Computed values

HSE predicts that AgAuBr$_{4}$ (space group C2/c, No. 15) has a calculated VBM–CBM gap of 1.12 eV.
r²SCAN predicts that Ba$_{2}$AcNbO$_{6}$ (space group P2$_{1}$, No. 4) has a total magnetic moment per atom of 0.00 μ_B/atom.
r²SCAN gives AuGa$_{3}$ (space group P4/nmm, No. 129) a formation enthalpy of -0.11 eV/atom.
r²SCAN gives Ti$_{4}$MoSi$_{2}$B (space group Fmmm, No. 69) a bulk modulus B of 169 GPa.
r2SCAN+rVV10 fit to orders gives Li$_{3}$Cr$_{3}$V$_{2}$S$_{8}$ (space group P$\bar{3}$m1, No. 164) (transition: Curie) a Curie–Weiss temperature Θ$_{CW}$ from exchange parameters fitted to magnetic orderings of -320 K, a spin-wave bandwidth (total-energy mapping method) of 229 meV and a spin stiffness D (fit to magnetic orderings) of 176 meV Å².
GGA-PBE gives Fe$_{7}$BC$_{2}$ (space group Cmc2$_{1}$, No. 36) a formation enthalpy of -0.04 eV/atom.
r²SCAN gives Pd$_{2}$CuCd (space group P4/mmm, No. 123) a V/N of 15.0 Å³ per atom.
r²SCAN predicts that Ni5Ga3 (space group Pbam) (no spin) has a bulk modulus B of 188 GPa.
HSE gives Cs$_{3}$LiPb$_{4}$ (space group Cmcm, No. 63) a calculated smallest direct gap of 0.13 eV.
r²SCAN predicts that LuBi(BO$_{3}$)$_{2}$ (space group P$\bar{1}$, No. 2) has a ρ of 6.91 g/cm^3 and an atomization energy per atom of 6.22 eV/atom.
PET-OMat, harmonic (on a structure that the potential relaxed and DFT didn't) predicts that Cs2CoO3 (space group Cmcm) has a frequency of the softest zone-centre optic mode with a machine-learning interatomic potential (negative when imaginary) of 39 cm⁻¹, a highest zone-centre mode wavenumber from an ML force field neglecting LO/TO splitting of 708 cm⁻¹, a minimum phonon frequency over cell-doubling q-points with a machine-learned interatomic potential (negative values denote imaginary frequencies) of -30 cm⁻¹, a largest imaginary phonon frequency from a machine-learning potential (given as negative, 0 if none) of -30 cm⁻¹ and a phonon ω$_{max}$ (MLIP) of 708 cm⁻¹.
GGA-PBE predicts that UHf$_{2}$B$_{6}$ (space group P6/mmm, No. 191) has a total magnetic moment per atom of 0.00 μ_B/atom.
GGA-PBE predicts that Na$_{2}$NiMnF$_{6}$ (space group P2$_{1}$/c, No. 14) has a largest local moment of 4.05 μB and a volume magnetization μ$_{0M}$ of 0.28 T.
GGA-PBE predicts that CaIn$_{2}$Bi$_{2}$ (space group P6$_{3}$/mmc, No. 194) has a total magnetic moment per atom of 0.00 μ_B/atom.
an optimally tuned hybrid (PBE-based) gives LaScSe$_{3}$ (space group Pnma, No. 62) a tuned amount of Fock exchange in the short range of 32.2 % and a WF spread Ω for the orbital used to tune the hybrid of 2.68 Å².
r²SCAN gives Co$_{5}$InGa$_{4}$ (space group R$\bar{3}$m, No. 166) a total magnetic moment per atom of 0.20 μ_B/atom.